SevenNet-l3i5 (machine-learned potential) gives CdZn3SSe3 (R3m) a formation enthalpy of -0.7 eV atom⁻¹. DFT-LDA predicts that the lead zirconium oxide PbZrO3 (Amm2) (remark: doubtful: it includes the strain energy of another functional's geometry) has a formation enthalpy of -2.8 eV atom⁻¹. BLYP predicts that Heusler VMn2Al (Fm-3m) (remark: doubtful) has a formation enthalpy of -0.3 eV atom⁻¹. WC predicts that La2FeAlO6 (P4/mmm) (remark: doubtful: it includes the strain energy of another functional's geometry) has a formation enthalpy of -2.9 eV atom⁻¹. DFT (PBE) predicts that W2Mo2SeS7 (Cm) (remark: doubtful: it includes the strain energy of another functional's geometry) has a formation enthalpy of -0.9 eV atom⁻¹. DFT (PBEsol) gives the titanium vanadium carbide Ti5VC4 (P-3m1) a formation enthalpy of -0.7 eV atom⁻¹. MACE-MPA-0 (machine-learned potential) predicts that Mg2Sn2GeO8 (C2/m) has a formation enthalpy of -2.0 eV atom⁻¹. DFT (PBEsol) predicts that the lithium niobium bismuth oxide Li2NbBiO6 (R3) (remark: doubtful: it includes the strain energy of another functional's geometry) has a formation enthalpy of -1.9 eV atom⁻¹. MACE-MPA-0 (machine-learned potential) predicts that the titanium germanide TiGe (R-3m) (remark: doubtful: it includes the strain energy of another functional's geometry) has a formation enthalpy of 0.2 eV atom⁻¹. DFT (PBEsol) predicts that LuPd3 (Pm-3m) has a formation enthalpy of -0.9 eV atom⁻¹. vdW-DF-cx gives SnReTe4 (P-6m2) (remark: doubtful: it includes the strain energy of another functional's geometry) a formation enthalpy of 0.2 eV atom⁻¹. DFT (PBEsol) gives pyrite IrO2 a formation enthalpy of -0.8 eV atom⁻¹. Experiment gives IrO2 (P42/mnm) a formation enthalpy of -57.4 kcal/mol, or -0.83 eV/atom (298 K). DFT-LDA predicts that the manganese selenide MnSe (F-43m) (ferromagnetic) has a formation enthalpy of 0.1 eV atom⁻¹. In experiments on MnSe (Fm-3m), the formation enthalpy is -154.81 kJ/mol. DFT (PBE) gives In2Ga3Sb2As3 (Imm2) a formation enthalpy of -0.2 eV atom⁻¹. DFT-LDA gives GaAl4P5 (Imm2) a formation enthalpy of -0.6 eV atom⁻¹. SevenNet-0+D3(BJ) (machine-learned potential) predicts that LiGdO2 (I41/amd) (remark: doubtful: it relaxed to a cell whose proportions differ from the given one's by over 8%) has a formation enthalpy of -2.9 eV atom⁻¹.